DFT results

## YPt<sub>2</sub>B (P3<sub>2</sub>12), Al at the Pt position, 1 out of 18
LDA results
remark: doubtful: it includes the strain energy of another functional's geometry
energy of substitution: 2.16 eV

## strontium thioaluminate (Cccm), neutral interstitial O, 28-atom cell, chemical potentials of the pure elements
r²SCAN results
formation enthalpy: -0.99 eV

## Co21Ga2B6 (Fm-3m), Fe substituting for Co (next to 2 B), 1 in 21
PBEsol results
density of states within about 0.4 eV of the Fermi energy: 1.141 states/eV per atom
spin polarization near E<sub>F</sub>: -39.14 %
net spin magnetization integrated over the cell: 20.84 μB
largest atomic spin magnetic moment: 2.232 μB

## Cs2NiBr5 (I4mm)
HSE06 results
remark: doubtful: it includes the strain energy of another functional's geometry
formation enthalpy: -1.33 eV per atom

## Y<sub>4</sub>AuAsSe<sub>2</sub> (P2/m)
r²SCAN results
density of states within about 0.4 eV of the Fermi energy: 0.532 states/eV per atom

## La<sub>3</sub>CuN<sub>3</sub> (P4/mmm), neutral interstitial H, 28-atom cell, chemical potentials of the pure elements
HSE06 results
remark: doubtful: it includes the strain energy of another functional's geometry
formation enthalpy: -0.24 eV

## HfZrTiS6 (Cm, no. 8), two-dimensional crystal, 2-layer slab
r²SCAN+D3(BJ) results
cleavage energy E<sub>cl</sub>: 0.37 J/m^2

## Sn<sub>2</sub>Ge<sub>3</sub>Te<sub>5</sub> (Cm), neutral Te interstitial, 40-atom cell, chemical potentials of the pure elements
PBEsol results
formation enthalpy: 2.50 eV

## RuWO<sub>5</sub> (Pmma), (100)-oriented surface, 9.6 Å slab
HSE06 results
remark: doubtful: it includes the strain energy of another functional's geometry
surface energy γ: 0.95 J/m^2

## Sr<sub>2</sub>PtZn (P2<sub>1</sub>/m), (010)-oriented surface, 8.8 Å slab
r²SCAN results
surface energy γ: 0.65 J/m^2

## Rh<sub>7</sub>Ga (Fm-3m), Cd at the Ga position, 1 out of 4
r²SCAN+D3(BJ)-ATM results
density of states within about 0.4 eV of the Fermi energy: 0.989 states/eV per atom

## FePt<sub>2</sub> (I4/mmm), (001)-oriented surface, 5.7 Å slab
LDA results
WF: 5.35 eV

## La2Rh4InSn3 (P-4m2), neutral In-on-Sn antisite (5-fold site), 30-atom cell
HSE12 results
density of states within about 0.4 eV of the Fermi energy: 0.479 states/eV per atom

## ZrNb<sub>3</sub>C<sub>3</sub> (R3m), (11-20)-oriented surface, 4.7 Å slab
HSE06 results
WF: 3.36 eV

## fergusonite LuNbO4 (C2/c), Au substituting for Nb, 1 in 4
HSE06 results
lattice parameter a: 6.851 Å
b lattice parameter: 10.78 Å
lattice constant c: 5.024 Å
⟨d⟩ from the doped site to its 4 NNs: 1.974 Å
relative change in volume per atom: -0.011 %

## dimolybdenum carbide (R-3m), (11-20)-oriented surface, 7.4 Å slab
HISS results
WF: 4.01 eV
expt.: Mo2C (phase not stated): work function = 4.74 eV